[DFT (r2SCAN)] amorphous ternary oxide containing indium and zinc in a mole ratio of 2 to 1, O atom (bonded to 3 In and 1 Zn; 3.28 Å from the defect) at interstitial H (charge +1; as a hydroxyl; nearest metals Zn at 2.4 Å, In at 2.6 Å, In at 2.8 Å, In at 2.9 Å and In at 3.0 Å) (remark: not checked against measurements; a learned potential made the glass; the structure isn't a minimum in HSE06; without the cell's charged background, about 0.2 eV higher per unit of positive charge; with the core hole its sign may differ): initial-state O 1s binding-energy shift (relative to its element's mean in the defect-free film) = 0.11 eV, initial-state O 1s binding-energy shift (relative to the same atom without the defect) = 0.01 eV